Simulation summary

gaseous [GaMe2(NEtMe)]2 by PBE0-D3(BJ) -> Ga-C bond length (central atom to ligand) 1.969 Å, shortest Ga-N distance, centre to ligand 2.032 Å, maximum Ga-N distance between the central atom and its ligands 2.035 Å, q(Ga) of the central atom, IAO 0.83 e, Bader charge of the central Ga atom 1.46 e, separation of the two central atoms 2.895 Å
a single Mo adatom on Pt(111) by RPBE (remark: the same calculation in r2SCAN+rVV10 missed its lab check on barriers) -> hopping barrier along the easiest diffusion direction 0.404 eV
SiCl4 adsorbed on zinc-blende ZnS(110), with one H2S for each top Zn, a third of them split into SH and H, molecular adsorption, coverage 0.82 nm⁻² by rev-vdW-DF2//r²SCAN+rVV10 (remark: not checked against measurements) -> energy of adsorption, negative when adsorption is favorable -0.35 eV
tausonite (strontium titanium trioxide), point defect Mg_Ti, Δμ_i = 0 for all elements, relative to the elemental phases by rev-vdW-DF2 with HSE06 band edges (remark: not checked against measurements) -> formation energy (E_F = E_g/2) 3.73 eV, defect charge state q (E_F at midgap) -2 e